Computed values

A randomly mixed alloy of Nb₃Sn₀.₅Rh₀.₅ in Pm3̄n was studied in DFT (r2SCAN), where its alloy formation energy relative to the end members equals 17.7 meV per atom, its solid-solution interaction parameter W equals 0.282 eV per shared site, its net spin magnetic moment per atom equals 0.00 μ_B/atom, its mass density equals 9.07 g/cc and its excess volume relative to Vegard's law equals -0.1 %.